Calculated properties

With r²SCAN, we obtain for La2HgO2Se2 [P42/nmc] an average volume per atom of 22.3 Å^3/atom.